Simulation summary

r2SCAN+U run on orthorhombic TbCrGeO5 (Pbam, orthorhombic) finished: G = 95 GPa, elastic modulus = 244 GPa
r2SCAN run on tetragonal MgCdGa4S8 (P-4, tetragonal), (120) facet finished: surface energy = 0.62 J/m^2
r2SCAN run on monoclinic bismuth tungsten oxide (C2/m, monoclinic) finished: net magnetization = 0.00 μ_B/atom
Boltzmann equation in the hybrid HSE06+D3 run on rhombohedral Sn3Se4 (R-3m, rhombohedral) finished: fractional contribution of the wave-like channel to κph at T = 300 K (BTE, HSE06 force constants) = 6.74 %, mean phonon Γ/ω (HSE06, 300 K) = 2.1 %